DFT results

Compound  Space group  Theory  Remark  E$_{form}$ [eV atom⁻¹]
In$_8$AuCu$_3$  Pm-3m  GGA-PBEsol  -  -0.1
PtMnTe4  P2/m  r²SCAN+rVV10  not the ground state  -0.4
Sr2CuGe  R3m  GGA-PBEsol  -  -0.4
InCaCl$_3$  Cmcm  optB88-vdW  -  -2.1